According to r2SCAN meta-GGA, sodium calcium niobium oxide (NaCa2Nb3O10) [P4/mmm] has a min. optical phonon freq. at Γ (imag. as negative) of -136.8 1/cm.
At the SevenNet-l3i5 (machine-learned potential) level, TmAg2B2C [I4/mmm] shows a min. optical phonon freq. at Γ (imag. as negative) of -33.93 1/cm.
At the PET-OMat-S (machine-learned potential) level, fluorite O2Pr (under 8 GPa) shows a min. optical phonon freq. at Γ (imag. as negative) of 262.6 1/cm.
At the PET-OMAD-S (machine-learned potential) level, COTaW [P3m1] shows a min. optical phonon freq. at Γ (imag. as negative) of 73.18 1/cm.
According to PBE+D3(BJ)-ATM, zinc-blende GaN [F-43m] (+2.4% biaxial strain in the (001) plane) has a min. optical phonon freq. at Γ (imag. as negative) of 504.1 1/cm and a mean high-frequency relative permittivity of 6.194. In the lab, unstrained GaN (zinc blende, F-43m) shows an electronic permittivity of 5.35 (single crystal, 300 K).
At the PET-MAD-S 1.6 (machine-learned potential) level, lutetium nickel silicide (LuNi2Si2) [I4/mmm] ((001) in-plane biaxial strain of -3%, no out-of-plane cell relaxation) shows a min. optical phonon freq. at Γ (imag. as negative) of 144.8 1/cm.
According to DFT (PBE), a 2D slab of Bi2GeTe4 has a min. optical phonon freq. at Γ (imag. as negative) of 25.66 1/cm.
At the SevenNet-l3i5 (machine-learned potential) level, hafnium niobium oxide (HfNbO4) [P2_1/m] (remark: doubtful: it relaxed to a cell whose proportions differ from the given one's by over 8%) shows a min. optical phonon freq. at Γ (imag. as negative) of 60.33 1/cm.
At the PET-OMAD-S+D3(BJ) (machine-learned potential) level, InSbSe3 [R3m] shows a min. optical phonon freq. at Γ (imag. as negative) of 55.50 1/cm.
At the SevenNet-l3i5 (machine-learned potential) level, a 2D slab of STeTi (biaxially strained in plane by +2%) shows a min. optical phonon freq. at Γ (imag. as negative) of 93.53 1/cm.
At the r2SCAN meta-GGA level, lithium thallium indium carbide (LiTlIn2C2) [P-6m2] shows a min. optical phonon freq. at Γ (imag. as negative) of 22.34 1/cm.
According to PET-OMat-S (machine-learned potential), a 2D slab of tantalum selenide (TaSe2) has a min. optical phonon freq. at Γ (imag. as negative) of 135.7 1/cm.
According to PET-OMat-S (machine-learned potential), TiTa2Co9 intermetallic [P4/mmm] has a min. optical phonon freq. at Γ (imag. as negative) of 98.41 1/cm.
According to PBE+D3, Na3As-type Li3P (+2% biaxial strain parallel to (0001)) has a min. optical phonon freq. at Γ (imag. as negative) of 124.1 1/cm.
According to DFT (PBE), RbCl [Pm-3m] (+1% biaxial strain in the (111) plane) has a min. optical phonon freq. at Γ (imag. as negative) of 76.89 1/cm, a mean high-frequency relative permittivity of 2.573, a direction-averaged n(0) of 1.604 and a birefringence (ne − no) of 0.003. When unstrained RbCl (Fm-3m) is measured, the electronic permittivity is 2.2 (square of refractive index) and the refractive index is 1.494 (at 589 nm).
At the SevenNet-0 (machine-learned potential) level, CoRhAl [Pmmm] shows a min. optical phonon freq. at Γ (imag. as negative) of -79.30 1/cm.
At the DFT (PBE) level, CuPt-ordered AsIn2P [R3m] shows a min. optical phonon freq. at Γ (imag. as negative) of 47.68 1/cm.
According to WC, NaTl-type InLi has a min. optical phonon freq. at Γ (imag. as negative) of 131.2 1/cm.
According to PET-MAD-S 1.6 (machine-learned potential), hafnium niobium zirconium sulfide (HfNbZr2S8) [C222] has a min. optical phonon freq. at Γ (imag. as negative) of -27.86 1/cm.
At the DFT (PBE) level, B1 MgO ((001) in-plane biaxial strain of +2.4%, no out-of-plane cell relaxation) shows a min. optical phonon freq. at Γ (imag. as negative) of 301.9 1/cm, a mean high-frequency relative permittivity of 3.231, a direction-averaged n(0) of 1.798 and a birefringence (ne − no) of -0.017. Experiment gives unstrained MgO (Fm-3m) an electronic permittivity of 2.95 (square of refractive index) and a refractive index of 1.736 (visible spectrum).
According to Stillinger-Weber (force field), SSeZn2 [P-4m2] (+1.5% biaxial strain parallel to (001)) has a min. optical phonon freq. at Γ (imag. as negative) of 138.4 1/cm.
At the PBE+D3(BJ) level, ReS3TeW [P3m1] shows a min. optical phonon freq. at Γ (imag. as negative) of 24.61 1/cm.
At the PBE+D3(BJ) level, zinc-blende GaP [F-43m] (strained +1.5% in shear between [110] and [001]) shows a min. optical phonon freq. at Γ (imag. as negative) of 356.8 1/cm.
According to PET-OMAD-S (machine-learned potential), Ni3Sb [P63/mmc] (+0.5% biaxial strain in the (0001) plane) has a min. optical phonon freq. at Γ (imag. as negative) of 102.9 1/cm.
According to r2SCAN meta-GGA, 2H-CuInO2 (strained +2.4% in shear between [11-20] and [0001]) has a min. optical phonon freq. at Γ (imag. as negative) of 37.71 1/cm.
At the DFT (PBEsol) level, indium gallium aluminum nitride (In2GaAlN4) [P2_1] (strained +1.5% in shear between [100] and [010]) shows a min. optical phonon freq. at Γ (imag. as negative) of 97.66 1/cm.
According to MACE-MPA-0 (machine-learned potential), GeO8SnTi2 [Cmm2] has a min. optical phonon freq. at Γ (imag. as negative) of 65.50 1/cm.
According to MACE-MPA-0 (machine-learned potential), AlBN3Y [P3m1] has a min. optical phonon freq. at Γ (imag. as negative) of -253.7 1/cm.
At the SevenNet-0 (machine-learned potential) level, lutetium yttrium gallium oxide (LuYGa2O6) [P4/mmm] shows a min. optical phonon freq. at Γ (imag. as negative) of -322.0 1/cm.
According to PET-MAD-S 1.6+D3(BJ) (machine-learned potential), Ga2In2SSe3 [P3m1] has a min. optical phonon freq. at Γ (imag. as negative) of 20.19 1/cm.
According to PET-MAD-S 1.6 (machine-learned potential), Au2CuSn3 intermetallic [P6_3/mcm] has a min. optical phonon freq. at Γ (imag. as negative) of 29.72 1/cm.
According to PET-OMat-S (machine-learned potential), HfMoN [Pm] has a min. optical phonon freq. at Γ (imag. as negative) of 76.53 1/cm.